First-principles data

Sn$_{3}$PbSe$_{2}$Te$_{2}$ [Imm2] by PBEsol (remark: doubtful: the cell and its end members may not have kept one structure) => mixing energy relative to Pb$_{2}$SeTe and Sn$_{2}$SeTe in the I41/amd structure 3.438 meV atom⁻¹
LuAu$_{3}$ [Pmmn] by HSE06 => mean density of states in a window of roughly ±0.4 eV centred on E$_{F}$ 0.314 states/eV per atom, Voigt–Reuss–Hill shear modulus 36.24 GPa, isotropic Young's modulus in the Voigt–Reuss–Hill (VRH) scheme 98.57 GPa, isotropic Poisson ratio (VRH) 0.360, polycrystalline longitudinal elastic wave velocity v$_{l}$ 3.164 km s⁻¹, polycrystalline shear wave velocity 1.480 km s⁻¹
Y$_{8}$Bi$_{3}$SbTe$_{4}$ [R$\bar{3}$m], Br$_{\mathrm{Te}}$ (site 1 of 2), substitution level 1/8 by r²SCAN => cell parameter a 8.835 angstrom, unit cell dimension c 21.47 angstrom, average bond length at the dopant site (6 nearest neighbors) 3.278 angstrom, relative change in mean atomic volume -0.167 %
(101)-oriented Zr$_{4}$CoAg surface [P4/mcc], 8.3 Å thick film by r²SCAN => γ$_{surf}$ 1.67 J/m²
Th$_{2}$PAsO [P2/m] by PBEsol => crystal density 8.622 g/cm^3, average nearest-neighbor distance 2.581 angstrom, cell parameter a 6.993 angstrom, unit-cell parameter b 4.223 angstrom, unit cell dimension c 7.650 angstrom, interaxial angle β in the conventional cell 92.45 degrees
TiTaWMo [F$\bar{4}$3m], Re$_{\mathrm{Mo}}$, substitution level 1/8 by r2SCAN+rVV10 => mean density of states in a window of roughly ±0.4 eV centred on E$_{F}$ 1.091 states/eV per atom
Ca$_{3}$NiIn$_{3}$Ge$_{2}$ [P$\bar{6}$2m] by PET-OMat-S (machine-learned potential) => lowest zone-center optical phonon frequency (negative if imaginary) 75.46 cm^-1
(110)-oriented lithium hexafluorophosphate surface [Fm$\bar{3}$m], 12.9 Å thick film by HSE06 => γ$_{surf}$ 0.18 J/m²